Task: estimate the r2SCAN+D3(BJ) result for GaBNAs [P-6m2] (pressure: 1.5 GPa).
Answer: calculated band gap Eg 0.00 eV